First-principles data

r2SCAN+rVV10 predicts that the reaction O-BCl(OH)* + H2O → O-B(OH)2* + HCl (co-reactant's ligand exchange; following O-H* + BCl3 → O-BCl2* + HCl and then O-BCl2* + H2O → O-BCl(OH)* + HCl; the grafted B is bonded to one O of the surface) on low-cristobalite SiO₂(101) carrying 4.9 single (Q³) SiOH groups per 100 Å² (cell area 1.63 nm²) (remark: charges from the smooth valence density) has an effective Bader charge at the TS geometry of the B atom taking part in the reaction of 2.40 e and an effective Bader charge at the TS geometry of the Cl atom taking part in the reaction of -0.71 e.